crystal & space group & system & theory & remark & electron effective mass [m_e] \\
\hline
monoclinic ordered Mg0.375Cd0.125Zn0.5O & Pm, monoclinic & -2% uniaxial strain along [001] & PBEsol & - & 0.20 \\
NbMo2ReS8 & - & free-standing 2D crystal, +2% biaxial strain in its plane & PBE & doubtful & 1.03 \\